HSE06//r2SCAN+rVV10 gives restructured a-HfO₂ with F after substituting 2 F for each of 0.8 O atoms per nm² (1.20 nm² cell) (remark: one patch of a glass that a learned potential made) an E_HOMO of the slab's top half (vs. vacuum level) of -8.14 eV and a conduction band edge of the slab's upper half on the absolute (vacuum) scale of -2.77 eV.

transition-state theory on r2SCAN+rVV10 predicts that one CO2 molecule in SiO₂ (amorphous, low density) (at one cell's bottleneck, in a ring of 9 Si and 9 O atoms, centred 2.83 Å from the nearest atom of the undisturbed glass, closest contact C to O 2.89 Å) (remark: not checked against measurements; the glass is a bond-switching model; may hold only below about 10^4 Pa; uncertain by an order of magnitude or more; a real film may be far more permeable) has a log10 P at 25 °C for that cell (dilute-gas permeability P in mol/(m·s·Pa)) of -11.4.

r2SCAN+rVV10//rev-vdW-DF2 predicts that the reaction CO* → C* + O* on Al/Co-terminated CoAl(110) (remark: not checked against measurements; the slab's lower magnetic state isn't used) has a surface reaction energy ΔE, each adsorbate in its own cell of 0.34 eV.

ωB97X-D3(BJ) gives gaseous Co(NMe2) (name: (dimethylamido)cobalt) (remark: a ground state's spin is unsure) a Hirshfeld charge on Co of 0.23 e, a net Hirshfeld charge on the dimethylamide ligand of -0.23 e, a Hirshfeld spin on Co of 1.86 and a Hirshfeld ρ_spin(NMe₂) of 0.14.

PBE0-D3(BJ)/SMD//B3LYP-D4 predicts that the reaction of H₂O with SiH(GeH₃)₂(SiH₃) in water to give SiH(OH)(GeH₃)(SiH₃) and GeH₄ (undissociated molecules at 1 mol/L in pure water, no explicit solvent) (remark: checked against only a few measurements) has a Gibbs free energy of reaction at 25 °C of -30.6 kJ mol⁻¹.

r2SCAN + Landauer transport gives the 70° asymmetric grain boundary (10 -6 -4 1)/(8 -6 -2 -9) containing C solute atoms in close-packed hexagonal Ru (lowest arrangement found, 3.97 solute atoms per nm²) (remark: this method missed its lab check on pure metals' clean boundaries; the solute changed the boundary's structure) an impurity-induced excess boundary resistance (resistance × area) of 0.018 fΩ m², an area-normalized resistance of 0.778 fΩ m², an average reflection probability R for electrons incident from the (10 -6 -4 1) grain of 52.2 %, an average reflection probability R for electrons incident from the (8 -6 -2 -9) grain of 58.0 % and a Landauer conductance per unit area of 0.7084 ×10¹⁵ S/m².

r2SCAN on HSE06 geometries predicts that a N interstitial in α-Al₂O₃ (charge +2, spin 1/2, about C1 symmetry, nucleus: N with 2 O at 1.33 to 1.37 Å and 1 Al at 1.92 Å, part of the defect and with the most spin) (remark: a lower, rearranged state exists) has a ¹⁴N quadrupole coupling constant e²qQ/h of 5.35 MHz and a N↑ − N↓ in the atom's Voronoi cell of 0.663 electrons.

r2SCAN gives C54-TiSi₂ (with a the shortest axis and c the longest) (remark: not checked against measurements) a total Fermi surface area, summed over both spins of 25.3 Å⁻², an average Fermi velocity of 7.01 ×10⁵ m/s and a g(E_F), electronic density of states per atom at the Fermi level of 0.356 states/(eV atom).

PBE0-D3(BJ) predicts that the gas-phase reaction Ti(iBu)(NMe2)3 → TiH(NMe2)3 + Me2C=CH2 has an imaginary frequency of the transition state (absolute value) of 139 cm^-1, a d_TS(C-H), breaking bond of 1.987 Å, a d_TS(Ti-C), breaking bond of 2.460 Å and an internuclear distance of the partially formed Ti-H bond in the activated complex of 1.729 Å.

r2SCAN gives an O atom (bonded to 1 Ga and 2 Zn; to 2 Ga and 2 Zn without the defect; 3.03 Å from the defect) at interstitial H (charge -1; as H on metal; nearest metals Ga at 1.6 Å, Ga at 2.4 Å, Zn at 2.5 Å, Zn at 3.0 Å and In at 3.5 Å) in amorphous 2:2:1 indium-gallium-zinc oxide (remark: not checked against measurements; a learned potential made the glass; usually not the lowest form at this charge; includes a lasting rearrangement of the glass; without the cell's charged background, about 0.2 eV higher per unit of positive charge; with the core hole its sign may differ) an initial-state O 1s binding energy relative to the average for oxygen in the defect-free film of -0.63 eV and a defect-induced initial-state shift in the O 1s binding energy of the same atom of -0.06 eV.

ωB97X-D3(BJ) predicts that the gas-phase reaction Si(OCH3)3(CH2CH2CH3) + cyclo[CH2SiH2CH2SiH2] → Si(OCH3)2(CH2CH2CH3)(CH2SiH2CH2SiH2OCH3) (second reactant: a molecular model of a carbosilane ring of two Si; surface modeled: a low-k organosilicate) has a distance in the product between the formerly bonded Si and O atoms of 4.40 Å, a Mayer bond order between the formerly bonded Si and O atoms in the product of 0.00, an interatomic distance R(Si-C) of the newly created bond in the product of 1.85 Å, a product Mayer bond order for the newly created Si–C bond of 1.09, an interatomic distance R(Si-O) of the newly created bond in the product of 1.66 Å and a product Mayer bond order for the newly created Si–O bond of 1.06.

r2SCAN-D4//ωB97X-D3(BJ) predicts that the gas-phase dissociative electron attachment e⁻ + SiEt3Cl → SiEt2Cl⁻ + C2H5 (remark: not checked against measurements) has an E_th (thermochemical, 0 K) of 2.01 eV.

r2SCAN on r2SCAN+rVV10 geometries gives a surface W atom (bonded to H and 10 W; level with the adsorbate-free surface's top heavy atom; one of 2 alike) beside reacted Ti(NMe2)4 (split into C8H23N4Ti (on W) and H (on W)) on bare W(110) (coverage 0.88 per nm²) (remark: other products may be lower) a Bader charge on W in the ground state of 0.07 e and a QTAIM charge of W in the presence of the core hole, including the hole's charge of -0.52 e.

optB88-vdW//rev-vdW-DF2 gives CHCCHCHCC* on Si-terminated IrSi(011) (setting with b < a < c) (remark: the same calculation in rev-vdW-DF2 missed its lab check) a formation energy with CH₄(g) and H₂(g) as reference states of 8.72 eV.

transition-state theory on HSE06-D3(BJ)//r2SCAN+rVV10 predicts that tetraisopropoxohafnium adsorbed on β-Si₃N₄(0001) with mixed OH/NH termination (6.0 and 6.0 groups per nm², respectively) (1.50 nm² cell) (remark: not checked against measurements; the slab has a lower form) has an Arrhenius E_des for intact molecular desorption at 250 °C of 1.58 eV, a log10 of the rate constant for non-dissociative desorption in s⁻¹ at 150 °C of 2.9, a log10 of the rate constant for non-dissociative desorption in s⁻¹ at 250 °C of 6.5, a log10 of the rate constant for non-dissociative desorption in s⁻¹ at 350 °C of 8.9 and a log10 of the rate constant for non-dissociative desorption in s⁻¹ at 450 °C of 10.6.

PBEsol on HSE06 geometries predicts that Cr substituting for Ga in InGaZnO₄ in P2/m (Ga and Zn ordered in rows, charge +2, spin 1/2, about Cs symmetry, nucleus: Zn with 4 O at 1.95 to 2.02 Å, 3.31 Å from the atom with the most spin, mean of 2 alike) has an eQV_zz/h (⁶⁷Zn) of -7.94 MHz and a N↑ − N↓ in the atom's Voronoi cell of 0.003 electrons.

LAK on r2SCAN geometries predicts that a Ga atom (bonded to 5 O; 2.49 Å from the defect) at interstitial H (charge -1; as H on metal; nearest metals Ga at 1.7 Å, Zn at 1.7 Å, Ga at 2.5 Å, Zn at 2.7 Å and Ga at 3.0 Å) in amorphous 1:2:1 indium-gallium-zinc oxide (remark: such values missed their lab check; a learned potential made the glass; usually not the lowest form at this charge; includes a lasting rearrangement of the glass) has a ⁷¹Ga QCC (C_Q) of -15.2 MHz.

r2SCAN+rVV10 predicts that rutile TiO2 with 1 Sb for Ti and 1 N for O in 8 formula units (lowest arrangement found, stress-free, space group Imm2) (remark: not checked against measurements) has an ECN of Ti of 5.8, a maximum displacement of titanium atoms from their ideal sites of 0.11 Å, a maximum displacement of nitrogen atoms from their ideal sites of 0.01 Å and a maximum displacement of oxygen atoms from their ideal sites of 0.06 Å.

r2SCAN+rVV10 gives single Cr atom on S-deficient freestanding monolayer GaS, one S atom removed from the top surface (where it lands from above, in a periodic sheet of 63 atoms) an ε_HOMO relative to E_vac on the atom's side of -5.21 eV and a lowest unoccupied eigenvalue aligned to the electrostatic vacuum potential on the atom's side of -4.02 eV.

HSE06 on r2SCAN+rVV10 geometries predicts that Cr-doped zinc-blende AlN (16.7% of cations replaced) (stress-free, one quasi-random Al40Cr8N48 cell) (remark: this method missed its lab check) has a calculated bandgap energy (counting any defect levels) of 0.98 eV.

CCSD(T)//ωB97X-D3(BJ) gives gas-phase negative ion formation via e⁻ + GeF(OH) → Ge(OH)⁻ + F (remark: not checked against measurements) an E_th (thermochemical, 0 K) of 5.08 eV.

rev-vdW-DF2 gives an adlayer of Cp on Al/Rh-terminated RhAl(110) (1.77 nm² cell) a Φ(θ = 4.0 nm⁻²) of 4.09 eV and a mean net charge per adsorbate from Bader analysis, coverage 4.0 per nm² of -0.50 e.

B2GP-PLYP-D3(BJ)//ωB97X-D3(BJ) predicts that dissociative ionization of gaseous YCl₂I into YCl₂ + I⁺ + 2 e⁻ by electron impact (remark: not checked against measurements; includes a large, rough spin-orbit shift) has an E_th (thermochemical, 0 K) of 14.14 eV.

transition-state theory on optB88-vdW//r2SCAN+rVV10 gives the reaction MoO2Cl2 → MoOCl2* + O* at a full inhibitor layer of methanethiol (bound by MeSH → CH3S* + ½ H2; 7.8 per nm²), less one molecule per cell, on bare Mo(110) slab (1.54 nm² cell, gas at 10 Pa) (remark: not checked against measurements; a higher saddle may lie on the way; the inhibitors move aside, over an unknown barrier; the product can fall back, so it assumes a further step that takes 1 s; with estimated vibrations) a lg(r_net / s⁻¹) per site, competing pathways excluded, T = 250 °C of 1.7, a lg(r_net / s⁻¹) per site, competing pathways excluded, T = 400 °C of 1.3 and a lg(r_net / s⁻¹) per site, competing pathways excluded, T = 550 °C of -0.2.